First-principles data

HfO2 (amorphous, 6.7 surface F per nm²), F atom (bonded to 2 Hf of the surface) of reacted XeF2 (split into Xe (with no bond to the surface) and 2 × F (on Hf)), adsorption density 0.84 nm⁻² by HSE06 ΔSCF on r2SCAN+rVV10 geometries (remark: not checked against measurements; one small patch, and a learned potential made the glass; the surface is metastable, as it has a lower form; other products may be lower) -> F 1s binding energy minus that of F bonded to Xe in gaseous XeF2 0.32 eV